Computed values

Task: estimate the r²SCAN result for AgYbGdS3 (C2/m).
Answer: states at the Fermi level 0.41 per eV per atom

Task: estimate the r²SCAN result for Zn2AgSr3Ba3 (P-62m).
Answer: states at the Fermi level 0.80 per eV per atom

Task: estimate the r²SCAN result for InCuS2 (P3m1).
Answer: states at the Fermi level 0.10 per eV per atom

Task: estimate the r²SCAN result for IrTaY (Imma).
Answer: states at the Fermi level 0.66 per eV per atom

Q: What does r²SCAN give for LaCa2SrS4 (P2/m)?
A: The states at the Fermi level is 0.26 per eV per atom.

Q: What does r²SCAN give for Zn5Au2Mn (I4/mmm)?
A: The states at the Fermi level is 0.30 per eV per atom.

Task: estimate the r²SCAN result for CuNi3 (P4/mmm).
Answer: states at the Fermi level 0.78 per eV per atom

Task: estimate the r²SCAN result for Fe2Tm3Ge3 (Cmcm).
Answer: states at the Fermi level 0.46 per eV per atom